Calculations on monoclinic Ag3 Al2 Cu3 Ni2 (space group Pm) with r²SCAN+rVV10 (remark: doubtful: it includes the strain energy of another functional's geometry) yield a formation enthalpy of 0.1 eV atom⁻¹.

Calculations on TeSe2 (space group Pa-3) with r²SCAN+D3(BJ) yield a formation enthalpy of 0.2 eV atom⁻¹.

Calculations on trigonal Bi1 F1 S1 (space group P3m1) with SevenNet-l3i5+D3(BJ) (machine-learned potential) yield a formation enthalpy of -1.3 eV atom⁻¹.

With vdW-DF3-opt2, we obtain for rhombohedral Au1 Pd4 (space group R3̄m) (remark: doubtful: it includes the strain energy of another functional's geometry) a formation enthalpy of 0.0 eV atom⁻¹.

Calculations on C9H3I2NO2S (space group C2/c) with r²SCAN+D4 yield a formation enthalpy of -0.1 eV atom⁻¹.

Calculations on Nb2PdPtGe2 (space group Pmc21) with MACE-MPA-0 (machine-learned potential) yield a formation enthalpy of -0.6 eV atom⁻¹.

Calculations on orthorhombic Au3 La4 Li1 (space group Pmm2) with PET-OMAD-S (machine-learned potential) (remark: doubtful: it relaxed to a cell whose proportions differ from the given one's by over 8%) yield a formation enthalpy of -0.6 eV atom⁻¹.

Calculations on BaCa2CuSi2O8 (space group P-3m1) with DFT (PBEsol) yield a formation enthalpy of -2.7 eV atom⁻¹.

With DFT (PBEsol), we obtain for LaNb2Si2C (space group P4/mmm) a formation enthalpy of -0.7 eV atom⁻¹.

With rVV10, we obtain for Hf4SnS5Se5 (space group P3m1) a formation enthalpy of -1.3 eV atom⁻¹.

Calculations on tetragonal Pb1 Pt6 Ta1 (space group P4/mmm) with hybrid DFT (HSE06) yield a formation enthalpy of -0.6 eV atom⁻¹.

With MS-PBEl, we obtain for Fe5Sn7 (space group I4mm) (remark: doubtful: it includes the strain energy of another functional's geometry) a formation enthalpy of 0.0 eV atom⁻¹.

Calculations on orthorhombic Cr5 Si1 (space group Cmmm) with DFT (r2SCAN) yield a formation enthalpy of 0.0 eV atom⁻¹.

With DFT (r2SCAN), we obtain for ThSi2-type barium digermanide (space group I4₁/amd) a formation enthalpy of -0.6 eV atom⁻¹.

Calculations on monoclinic Pd1 Se5 (space group C2/m) with DFT (PBEsol) yield a formation enthalpy of -0.1 eV atom⁻¹.

With SCAN, we obtain for ScSbSTe2 (space group Cm) (remark: doubtful: it includes the strain energy of another functional's geometry) a formation enthalpy of -0.4 eV atom⁻¹.